Simulation summary

| Compound | Symmetry | Case | Functional | Remark | Result |
|---|---|---|---|---|---|
| orthorhombic NiZnN₂Cl₂ | Amm2 | at 6 GPa | rev-vdW-DF2 | doubtful: the average over energy may be far from the value at the Fermi level itself, and can even change the other way | density of states within about 0.2 eV of the Fermi level 0.412 states/eV per atom |
| TaW3Mo2 | Cm | -3% uniaxial strain along [010] | DFT (LDA) | - | density of states within about 0.2 eV of the Fermi level 0.422 states/eV per atom; energy relative to the unstrained cell 16.18 meV/atom; uniaxial stress, positive in tension -10.91 GPa |
| tetragonal LaTiO₂S | P4/mmm | at 12 GPa | AM05 | - | density of states within about 0.2 eV of the Fermi level 0.337 states/eV per atom |
| tetragonal La₂FeCoSi₂ | P4̄m2 | - | DFT-PBE | - | density of states within about 0.2 eV of the Fermi level 0.525 states/eV per atom; shear modulus (Hill average) 39.78 GPa; Young's modulus (Hill average) 96.53 GPa; elastic constant C11 163.8 GPa; elastic constant C12 54.47 GPa; elastic constant C13 31.70 GPa |
| monoclinic CrFeCl₄ | Cm | - | rev-vdW-DF2 | - | density of states within about 0.2 eV of the Fermi level 0.597 states/eV per atom; spin polarisation near the Fermi level -51.55 %; largest spin moment on one atom 3.592 μB |
| Pd3Ag3Sn2 | Pmm2 | -2.4% biaxial strain in the (100) plane | DFT-PBEsol | - | density of states within about 0.2 eV of the Fermi level 0.380 states/eV per atom; mean in-plane stress, positive in tension -5.437 GPa |
| orthorhombic Fe₂Co | Fmmm | +0.75% equibiaxial strain in (010) | DFT (LDA) | - | density of states within about 0.2 eV of the Fermi level 0.647 states/eV per atom; mean Fermi velocity 4.085 10⁵ m/s; spin polarisation near the Fermi level -43.66 %; largest spin moment on one atom 2.560 μB |
| trigonal HfTaNbC₃ | P3m1 | keeping the VTaNbC₃ lattice | DFT (LDA) | - | density of states within about 0.2 eV of the Fermi level 0.254 states/eV per atom |
| tetragonal Mn₆AgZnN₂ | P4/mmm | - | DFT-PBE | - | density of states within about 0.2 eV of the Fermi level 0.779 states/eV per atom; spin polarisation near the Fermi level -18.62 %; largest spin moment on one atom 2.599 μB |
| tetragonal WSe₃ | P4/nmm | - | DFT-PBE | doubtful: it relaxed to a cell whose proportions differ from the given one's by over 8% | density of states within about 0.2 eV of the Fermi level 0.298 states/eV per atom; elastic constant C11 66.32 GPa; elastic constant C12 40.61 GPa; elastic constant C13 1.30 GPa; elastic constant C33 3.63 GPa; elastic constant C44 -0.78 GPa |
| cubic AgTe | F4̄3m | keeping the AgSe lattice | DFT (LDA) | - | density of states within about 0.2 eV of the Fermi level 0.588 states/eV per atom; mean Fermi velocity 7.845 10⁵ m/s |
| HfTi4N5 | I4/m | -4.5% biaxial strain in the (100) plane | rev-vdW-DF2 | - | density of states within about 0.2 eV of the Fermi level 0.402 states/eV per atom |
| hexagonal WTiS₂Te₂ | P6̄m2 | - | DFT (LDA) | - | density of states within about 0.2 eV of the Fermi level 0.594 states/eV per atom |
| Pt | - | at 15 GPa | LDA+SOC | - | density of states within about 0.2 eV of the Fermi level 1.535 states/eV per atom; mean Fermi velocity 4.210 10⁵ m/s |
| cubic CaRh₂ | Fd3̄m | at 2.5 GPa | WC | - | density of states within about 0.2 eV of the Fermi level 1.047 states/eV per atom |
| cubic RuCoAl₂ | Fm3̄m | under uniaxial strain of -2.4% in the [111] direction, other dimensions fixed | DFT-PBEsol | - | density of states within about 0.2 eV of the Fermi level 0.502 states/eV per atom; mean Fermi velocity 4.735 10⁵ m/s; energy relative to the unstrained cell 9.192 meV/atom; uniaxial stress, positive in tension -10.26 GPa |
| tetragonal Co₂NiZn | P4/mmm | - | DFT-PBEsol | - | density of states within about 0.2 eV of the Fermi level 1.271 states/eV per atom; mean Fermi velocity 2.369 10⁵ m/s; spin polarisation near the Fermi level -70.42 %; largest spin moment on one atom 1.452 μB |
| rhombohedral NiCu₄ | R3̄m | uniaxial strain ∥ [0001]: +1.2% | DFT-PBEsol | - | density of states within about 0.2 eV of the Fermi level 0.473 states/eV per atom; energy relative to the unstrained cell 1.008 meV/atom |
| CoPdGe | P4/nmm | - | DFT-PBEsol | - | density of states within about 0.2 eV of the Fermi level 0.980 states/eV per atom; spin polarisation near the Fermi level -51.77 %; largest spin moment on one atom 0.440 μB |
| hexagonal CrVS₄ | P6̄m2 | shear strain of +2.25% between the [112̄0] and [0001] directions | DFT (LDA) | - | density of states within about 0.2 eV of the Fermi level 0.506 states/eV per atom; largest spin moment on one atom 0.000 μB |
| hexagonal Pd₃Ni₃GeSi₂ | P6̄ | at 16 GPa | DFT (LDA) | - | density of states within about 0.2 eV of the Fermi level 0.226 states/eV per atom |
| orthorhombic NbAlB₄ | Pmmm | - | RPBE | - | density of states within about 0.2 eV of the Fermi level 0.217 states/eV per atom |
| rhombohedral InGaSe₂Te | R3m | - | DFT (LDA) | - | density of states within about 0.2 eV of the Fermi level 0.276 states/eV per atom |
| BaCaNb2O6 | P4/mmm | - | DFT-PBEsol | - | density of states within about 0.2 eV of the Fermi level 0.235 states/eV per atom |